DFT results

monoclinic Ba₃Al₂SnO₈ (space group Cm); PBE+U; electron effective mass 0.46 m0
orthorhombic BaCu₂SnSe₄ (BCTSe) (space group Ama2), ε_biax = -1.6% in the (100) plane; DFT (PBE); E(ε) − E(0) 2.558 meV/atom